We ran HSE06 ΔSCF on r2SCAN geometries on an O atom (neighbours Ga at 1.83 Å (which has 4 O), Ga at 1.85 Å (5 O), Zn at 1.97 Å (4 O), Ga at 2.31 Å (4 O); 3.03 Å from the defect) at an O vacancy (charge 0; the missing O was bonded to 1 In and 2 Ga; nearest metals Ga at 1.5 Å, Ga at 1.6 Å, In at 2.3 Å, Zn at 2.9 Å and Zn at 2.9 Å) in amorphous InGaZnO_x (In/Ga/Zn molar ratio 1/2/1) (remark: not checked against measurements; a learned potential made the glass) and found that its core-level O 1s binding-energy shift (relative to its element's mean in the defect-free film) is -0.05 eV.
When the hafnium-hafnium pair (Hf_La–Hf_La) in hexagonal lanthanum sesquioxide (charge 0, on the O site with 4 La at 2.37 to 2.45 Å, atom: O with 2 Hf at 2.10 to 2.13 Å and 2 La at 2.48 to 2.49 Å, 2.1 Å from the defect) is calculated with r2SCAN ΔSCF (remark: such values missed their lab check), the core-level O 1s binding-energy shift (relative to the same site in the perfect crystal) is 0.40 eV, the core-level O 1s binding-energy shift (relative to the mean over O's sites in the perfect crystal) is 0.54 eV, the initial-state part of the O 1s shift (relative to the same site in the perfect crystal) is 0.34 eV and the final-state (screening) part of the O 1s shift (relative to the same site in the perfect crystal) is 0.06 eV.
We ran HSE06 ΔSCF on r2SCAN+rVV10 geometries on an O atom (in C3H9OSi; bonded to Si, and to Hf of the surface) of reacted SiMe3(OH) (split into C3H9OSi (on Hf) and H (on O)) on pristine (-111) facet of m-HfO2 (coverage 0.76 × 10¹⁴ cm⁻²) (remark: not checked against measurements; other products may be lower) and found that its core-level O 1s binding-energy shift (relative to O bonded to H and Si in gaseous SiMe3(OH)) is -2.93 eV.
We ran LAK ΔSCF on r2SCAN geometries on an O atom (neighbours Ga at 1.81 Å (which has 4 O), Ga at 1.86 Å (5 O), Ga at 2.15 Å (5 O)) in non-crystalline Ga2O3 (pristine, quenched model 6) (remark: not checked against measurements; a learned potential made the glass) and found that its core-level O 1s binding-energy shift (relative to its element's mean in the defect-free film) is -0.66 eV.